First-principles data

When the point defect H_i in α-tellurium dioxide (dopant-favourable growth limit, μ_H − μ_H(elemental) = -0.77 eV) is calculated with r2SCAN with HSE06 band edges (remark: not checked against measurements), the formation energy E_f of the defect with charge +1 for a Fermi level at the top of the valence band is -1.57 eV, the formation energy E_f of the defect with charge -1 for a Fermi level at the top of the valence band is 4.44 eV and the formation energy ΔE_f with the Fermi level at the center of the bandgap is 0.51 eV.

We ran PBEsol + Boltzmann transport with a constant mean free path on YAl2 (Fd-3m) (at the r2SCAN equilibrium geometry) (remark: not checked against measurements) and found that its transverse orbital magnetoresistance Δρ/ρ at Bλ = 100 T nm (averaged over three axes) is 1.8 %, its transverse orbital magnetoresistance Δρ/ρ at Bλ = 1000 T nm (averaged over three axes) is 45 %, its orbital Δρ_∥/ρ_0 averaged over three axes at Bℓ = 100 T·nm is 1.2 % and its orbital Δρ_∥/ρ_0 averaged over three axes at Bℓ = 1000 T·nm is 23 %.